First-principles data

| Formula | Space group | Method | Result |
|---|---|---|---|
| orthorhombic Ag<sub>8</sub>SiS<sub>6</sub> | Pmn2<sub>1</sub> | r2SCAN | b-axis hole mass m<sub>h</sub>,b 1.2 m_0; effective hole mass along the crystallographic c axis 1.6 m_0; a-axis hole effective mass 3.4 m_0 |
| orthorhombic N<sub>2</sub>H<sub>9</sub>InP<sub>2</sub>O<sub>8</sub> | Fdd2 | r2SCAN | a-axis hole effective mass 7.5 m_0; effective hole mass along the crystallographic c axis 7.8 m_0 |
| tetragonal MnAgCsSe<sub>2</sub> | I-4m2 | r2SCAN+rVV10 | m<sub>h</sub>* (ab plane) 1.1 m_0; effective hole mass along the crystallographic c axis 16 m_0 |
| orthorhombic HgGdCsSe<sub>3</sub> | Cmcm | r2SCAN+rVV10 | a-axis hole effective mass 0.33 m_0; effective hole mass along the crystallographic c axis 1.6 m_0; b-axis hole mass m<sub>h</sub>,b 4.1 m_0 |
| rhombohedral MgCaLi<sub>2</sub>Cl<sub>6</sub> | R3 | r2SCAN | m<sub>h</sub>* (ab plane) 7.2 m_0; effective hole mass along the crystallographic c axis 2.0 m_0 |
| orthorhombic MgPb<sub>2</sub>O<sub>5</sub> | Cmcm | r2SCAN | effective hole mass along the crystallographic c axis 0.75 m_0; a-axis hole effective mass 2.0 m_0; b-axis hole mass m<sub>h</sub>,b 11 m_0 |
| monoclinic BiAgSrTe<sub>3</sub> | P2<sub>1</sub>/m | r2SCAN+rVV10 | b-axis hole mass m<sub>h</sub>,b 0.29 m_0; a-axis hole effective mass 4.4 m_0; effective mass of holes along c* 41 m_0 |
| Cs3Mn2Br7 | I4/mmm | r2SCAN+U+rVV10 | m<sub>h</sub>* (ab plane) 4.6 m_0; effective hole mass along the crystallographic c axis 3.1 m_0 |
| monoclinic Ag<sub>2</sub>PdN<sub>4</sub>O<sub>8</sub> | P2<sub>1</sub>/c | r2SCAN | m* of holes at 10° from the a-axis 3.4 m_0; m<sub>h</sub>* (10° from c*) 8.7 m_0; b-axis hole mass m<sub>h</sub>,b 9.0 m_0 |
| hexagonal BaNaSb | P-62m | r2SCAN+rVV10 | m<sub>h</sub>* (ab plane) 0.89 m_0; effective hole mass along the crystallographic c axis 0.16 m_0 |
| trigonal SnInTbCl<sub>6</sub> | P312 | r2SCAN+rVV10 | m<sub>h</sub>* (ab plane) 1.2 m_0; effective hole mass along the crystallographic c axis 3.3 m_0 |
| triclinic C<sub>19</sub>H<sub>14</sub>F<sub>3</sub>N<sub>3</sub> | P-1 | r2SCAN+rVV10 | hole mass along an axis tilted 14° from [1−1−1] 8.3 m_0; hole mass along an axis tilted 11° from [11−1] 19 m_0 |
| PrAcS3 | Pnma | r2SCAN+rVV10 | a-axis hole effective mass 0.99 m_0; effective hole mass along the crystallographic c axis 1.2 m_0; b-axis hole mass m<sub>h</sub>,b 1.2 m_0 |
| KAuH3 | I4/mmm | r2SCAN | m<sub>h</sub>* (ab plane) 0.21 m_0; effective hole mass along the crystallographic c axis 2.2 m_0 |
| monoclinic Ga<sub>2</sub>Ca<sub>3</sub>N<sub>4</sub> | C2/m | r2SCAN | b-axis hole mass m<sub>h</sub>,b 0.43 m_0; m* of holes at 3° from the a-axis 1.7 m_0; m<sub>h</sub>* (3° from c*) 23 m_0 |
| trigonal Nb<sub>2</sub>YRb<sub>3</sub>O<sub>8</sub> | P-3m1 | r2SCAN | m<sub>h</sub>* (ab plane) 4.2 m_0; effective hole mass along the crystallographic c axis 3.9 m_0 |
| norbergite-type Fe<sub>3</sub>BO<sub>6</sub> | - | r2SCAN+U | a-axis hole effective mass 1.1 m_0; b-axis hole mass m<sub>h</sub>,b 1.8 m_0; effective hole mass along the crystallographic c axis 2.2 m_0 |
| monoclinic MoErO<sub>4</sub>Cl | C2/m | r2SCAN | effective hole mass along the crystallographic c axis 0.55 m_0 |
| rhombohedral CaBaPBr | R3m | r2SCAN+rVV10 | m<sub>h</sub>* (ab plane) 3.2 m_0; effective hole mass along the crystallographic c axis 5.6 m_0 |
| monoclinic Zn<sub>2</sub>SrRb<sub>2</sub>O<sub>4</sub> | C2/m | r2SCAN | b-axis hole mass m<sub>h</sub>,b 1.1 m_0; m<sub>h</sub>* (2° from c*) 25 m_0 |
| RaMg2S3 | Immm | r2SCAN | b-axis hole mass m<sub>h</sub>,b 0.34 m_0; effective hole mass along the crystallographic c axis 0.94 m_0; a-axis hole effective mass 1.2 m_0 |
| triclinic Cu<sub>3</sub>SeI | P1 | r2SCAN+rVV10 | a-axis hole effective mass 0.18 m_0; effective mass of holes at 2° to the ac-plane normal 0.79 m_0; effective mass of holes along c* 26 m_0 |
| triclinic CrCe<sub>6</sub>Si<sub>2</sub>S<sub>14</sub> | P1 | r2SCAN | m* of holes at 25° from the a-axis 6.5 m_0; effective hole mass along a direction 13 degrees from the crystallographic b axis 8.7 m_0; hole mass along an axis tilted 19° from [101] 15 m_0 |
| Cu3VTe2S2 | Cmm2 | r2SCAN | a-axis hole effective mass 0.37 m_0; effective hole mass along the crystallographic c axis 0.59 m_0; b-axis hole mass m<sub>h</sub>,b 0.79 m_0 |